Ru-rich 1/2[1 -1 1](1 0 0) APB in CsCl-type RuAl by RPBE (remark: not checked against measurements) => APB energy, Al-rich limit (μ_Al of elemental Al) 2.577 J/m²
the Al-rich antiphase boundary on (1 1 1) with displacement vector 1/2[1 0 0] in fluorite PtAl2 by RPBE (remark: not checked against measurements) => APB energy, Al-rich limit (μ_Al of elemental Al) 0.584 J/m²
W-rich antiphase boundary on (0 0 1) with displacement vector 1/3[0 0 -1] in C11b WSi2 by DFT (PBEsol) (remark: not checked against measurements) => APB energy, Si-rich limit (μ_Si of elemental Si) 2.056 J/m²
Al-rich 1/2[1 -1 1](1 0 0) APB in CsCl-type OsAl by DFT (PBEsol) (remark: not checked against measurements) => APB energy, Al-rich limit (μ_Al of elemental Al) -1.173 J/m²